Computed values

compound & space group & method & remark & total magnetic moment per atom [μB per atom] \\
\hline
Ni$_3$Sr$_4$O$_{10}$ & P2$_1$/c & r²SCAN & - & 0.00 \\
Sc$_3$CO$_2$ & C2/m & GGA-PBEsol & - & 0.00 \\
Ho$_5$Si$_2$B$_8$ & P4/mbm & r²SCAN & 4f moments left out & 0.00 \\
Ru$_{11}$HClO$_{47}$ & P1 & rev-vdW-DF2 & - & 0.00 \\
Heusler InAg$_2$Nd & - & r²SCAN & 4f moments left out & 0.00 \\
AlLiSi$_2$O$_3$N$_2$ & P6$_3$/mmc & r²SCAN & - & 0.00 \\
Pd$_7$Zn$_6$SrF$_{42}$ & R$\bar{3}$ & r2SCAN0 & - & 0.00 \\
Ac$_9$RaSb$_6$Te$_3$Se & P4/mmm & r2SCAN+rVV10 & - & 0.00 \\
Ir$_6$Ge$_2$B & P$\bar{6}$2m & r²SCAN & - & 0.00 \\
ZnMg$_2$ & I4/mcm & r²SCAN & - & 0.00 \\
V$_{11}$S$_{21}$ & R$\bar{3}$ & r²SCAN & - & 0.41 \\
Cs3Pd4PbSn & Cm & r2SCAN+rVV10 & the magnetic order is undecided & 0.07 \\
HfKAsSe & R3m & r²SCAN & - & 0.00 \\
Hf$_4$Sc$_3$N$_8$ & R$\bar{3}$m & r²SCAN & - & 0.00 \\
Sr13Bi6O4 & Cm & r²SCAN & - & 0.00 \\
CdDyCsSe$_3$ & Cmcm & r²SCAN & 4f moments left out & 0.00 \\